Simulation summary

Task: estimate the r²SCAN result for the dilute limit of Si doping in Ta2V3C4 in C2/m, #12.
Answer: solution energy of Si on the C site 2.39 eV, E_sol(Si_C) at the solubility limit 3.29 eV and change in supercell volume on replacing one carbon atom with silicon 10.0 Å³

Task: estimate the r2SCAN+rVV10 result for WGa15Ge4Sb8Te4 in Cm, #8.
Answer: calculated VBM–CBM gap 0.09 eV

Task: estimate the PBE0 result for Ag8Pt(BC4N4)7(CN)4 in Cm.
Answer: enthalpy of formation 0.35 eV atom⁻¹

Q: What does r2SCAN+D4 give for Ta3SiTe6 in Pnma, #62?
A: The volume per atom is 26.4 Å3/atom.

Task: estimate the r²SCAN result for the (102) surface of InGaAs2 in I-42d, #122 (remark: on (102), O next to Ga, H to As).
Answer: r²SCAN barrier height ΔE‡ for dissociating adsorbed H2O 0.94 eV, kinetic barrier to dissociative adsorption of H2O gas with the r2SCAN meta-GGA 0.13 eV, r2SCAN dissociative adsorption energy of H2O (adjacent fragments) -0.38 eV and r2SCAN saddle-point energy for H2O dissociation 0.127 eV

Q: What does r²SCAN give for Y3Ni2In3 in P-62m, #189?
A: The calculated VBM–CBM gap is 0.00 eV.

Q: What does r²SCAN give for the (100) surface of Ti4TaAl3 in I4/mcm?
A: The electron work function is 3.75 eV.

Task: estimate the r²SCAN result for the (170) surface of MgPtAl2 in Cmcm, #63.
Answer: electron work function 3.78 eV

Q: What does r²SCAN give for K2NiF4-type Sr2ZrO4?
A: The density ρ is 5.07 g/cm3, the energy relative to competing phases is 34 meV per atom and the crystal binding energy relative to isolated atoms is 6.33 eV atom⁻¹.

In experiments on HoGa3 (δ, β-PuAl3 type, P63/mmc), the density is 8.26 g/cm³ (X-ray diffraction).
Task: estimate the r²SCAN result for HoGa3 in P63/mmc, #194.
Answer: density ρ 8.32 g/cm3, energy relative to competing phases 11 meV per atom and Fermi-level density of states 0.27 per eV per atom

Q: What does r²SCAN give for the (110) surface of Mg2Ir5AlB2 in P4/mbm, #127 (another cut)?
A: The surface energy σ is 2.28 J m-2.

Task: estimate the PBEsol result for Be8Si8BSb15 in C2.
Answer: density ρ 4.81 g/cm3, energy relative to competing phases 158 meV per atom and Fermi-level density of states 0.18 per eV per atom